{"compound": "Ir3 Mg1 Sb4 Sr2", "space_group": "P-4m2", "system": "neutral Sb_Ir defect (4-fold site), 30-atom cell", "method": "rMS-RPBEl", "density of states within about 0.4 eV of the Fermi energy [states/eV per atom]": 0.389}
{"compound": "TiP-type zirconium monophosphide", "system": "Hf_Zr defect, 1 in 16", "method": "DFT-LDA", "density of states within about 0.4 eV of the Fermi energy [states/eV per atom]": 0.309}